Computed values

Pt4AgZn5 [P4/mmm] by r²SCAN -> N(E_F) 0.22 per eV per atom